When the band of the rock of CH3 bonded to N (mixed with the rock of CH3 bonded to C; the lower in wavenumber of 2 such; 5 modes per cell) at the reacting site after the step N-H* + Hf(NEtMe)4 → N-Hf(NEtMe)3* + HNEtMe on alpha-cristobalite SiO₂ (101) surface carrying 4.9 × 10¹⁴ NH₂/cm² (1.6 nm² surface cell) is calculated with rev-vdW-DF2 (remark: such values missed their lab check in r2SCAN+rVV10; one of several forms of this termination; the product may have lower forms), the intensity-weighted mean harmonic frequency is 1074 1/cm.